Q: What does HSE06 hybrid DFT give for InGaAlSb3 (space group Pm)?
A: The density of states within about 0.4 eV of the Fermi energy is 0.358 states/eV per atom.

Task: estimate the DFT-LDA result for In$_{2}$Au (space group Pnma, orthorhombic).
Answer: density of states within about 0.4 eV of the Fermi energy 0.398 states/eV per atom

Task: estimate the HSE06 hybrid DFT result for BiLa$_{4}$S$_{7}$ (space group P$\bar{4}$m2, tetragonal) (at 1 GPa).
Answer: density of states within about 0.4 eV of the Fermi energy 0.174 states/eV per atom

Q: What does DFT-LDA give for ReSnNb$_{2}$Se$_{8}$ (space group Cm, monoclinic) (+0.75% uniaxial strain parallel to [010])?
A: The density of states within about 0.4 eV of the Fermi energy is 0.403 states/eV per atom.

Q: What does SG4 give for Hf$_{4}$Ca$_{3}$SrSb$_{8}$ (space group R$\bar{3}$m, rhombohedral) (at 2 GPa)?
A: The density of states within about 0.4 eV of the Fermi energy is 0.259 states/eV per atom.

Task: estimate the AM05 result for Al$_{5}$Pd$_{3}$Ru$_{3}$Ge (space group Cmm2, orthorhombic).
Answer: density of states within about 0.4 eV of the Fermi energy 0.260 states/eV per atom

Q: What does DFT (PBEsol) give for Ga$_{2}$AlHf$_{6}$N$_{3}$ (space group C2/m, monoclinic)?
A: The density of states within about 0.4 eV of the Fermi energy is 0.335 states/eV per atom, the G$_{VRH}$ is 92.65 GPa, the Young's modulus (Voigt–Reuss–Hill average) is 233.7 GPa, the ν$_{VRH}$ is 0.261, the v$_{L}$ (polycrystal) is 4.968 km/s and the v$_{t}$ (polycrystal) is 2.824 km/s.

Task: estimate the HSE06 hybrid DFT result for PtCo$_{6}$Ge$_{4}$ (space group P3m1, trigonal) (+1.5% equibiaxial strain in (0001)) (remark: doubtful: this method may have relaxed the cell to another structure than the given one).
Answer: density of states within about 0.4 eV of the Fermi energy 0.279 states/eV per atom, spin polarization near the Fermi level -12.88 %, highest spin moment of any atom 2.005 μ_B, strain energy per atom 5.657 meV atom⁻¹ and mean biaxial stress (tension positive) 4.142 GPa

Task: estimate the rVV10 result for ordered ZrSe$_{1.2}$Te$_{0.8}$ (space group P$\bar{3}$m1, trigonal) ((0001)-plane biaxial strain: +1%, cell clamped out of plane).
Answer: density of states within about 0.4 eV of the Fermi energy 0.303 states/eV per atom, strain energy per atom 1.894 meV atom⁻¹ and mean biaxial stress (tension positive) 1.009 GPa

Task: estimate the r²SCAN+D3(BJ) result for W$_{3}$NbS$_{3}$Se$_{5}$ (space group P3m1, trigonal) ((0001)-plane biaxial strain: +2%, cell clamped out of plane).
Answer: density of states within about 0.4 eV of the Fermi energy 0.236 states/eV per atom, strain energy per atom 11.94 meV atom⁻¹ and mean biaxial stress (tension positive) 4.786 GPa

Q: What does DFT (PBEsol) give for Ir$_{6}$Hf$_{3}$LuY$_{2}$ (space group Immm, orthorhombic)?
A: The density of states within about 0.4 eV of the Fermi energy is 0.623 states/eV per atom.

Task: estimate the DFT-LDA result for HT-PtTiGe (shear strain of +4.5% between the [001] and [100] directions) (remark: doubtful: the average over energy may be far from the value at the Fermi level itself, and can even change the other way).
Answer: density of states within about 0.4 eV of the Fermi energy 0.490 states/eV per atom

Task: estimate the SOGGA result for Al$_{7}$NiRh$_{2}$Cu$_{4}$ (space group C2/m, monoclinic).
Answer: density of states within about 0.4 eV of the Fermi energy 0.272 states/eV per atom

Task: estimate the DFT (PBEsol) result for Pt$_{9}$GdMg$_{2}$ (space group R$\bar{3}$m, rhombohedral) (in the Mg$_{2}$GdNi$_{9}$ lattice).
Answer: density of states within about 0.4 eV of the Fermi energy 0.493 states/eV per atom, spin polarization near the Fermi level -1.40 % and highest spin moment of any atom 6.734 μ_B

Task: estimate the OFR2 result for RhCa$_{2}$ (space group Pnma, orthorhombic).
Answer: density of states within about 0.4 eV of the Fermi energy 0.500 states/eV per atom

Task: estimate the r2SCAN meta-GGA result for PbSi5 (space group Fmm2) (at 1 GPa).
Answer: density of states within about 0.4 eV of the Fermi energy 0.091 states/eV per atom